formula	space group	functional	perceptual lightness L*	a*	yellowness (b*)	CIELAB chroma C*
TiVMoCo	F-43m	r²SCAN	85	2	0.00	2
SrCuSb2	P4/nmm	r²SCAN+rVV10	73	10	29	31
YTiRu2	P4/mmm	r²SCAN	79	-4	4	6
SrAgGa2Si	Imm2	r²SCAN	78	-4	-4	6
Au5Zn2Al	Pbam	r²SCAN	88	0.00	2	2
Y2AuGe3	Fmmm	r²SCAN	79	-3	5	6
BiNbSe	C2/m	r²SCAN	74	-2	-2	3
TaAl2	Pnma	r²SCAN	77	2	0.00	2
CaAu	Pnma	r²SCAN	77	7	15	17
Zr3Pd3Zn2Al	Amm2	r²SCAN	81	-1	5	5
Ba3BiSb2O9	P-3m1	r²SCAN	46	0.00	-21	21
La2Rh5Zn2In	P4/mbm	r²SCAN	76	0.00	7	7
ordered Hf0.5Ti0.5AsTe	Imm2	r²SCAN	74	2	-1	2
CaGaSn	P3m1	r²SCAN	73	6	1	6
RhAuZn	P63/mmc	r²SCAN	81	2	5	5
Ba2CuSn3	Fmmm	r²SCAN	73	3	4	4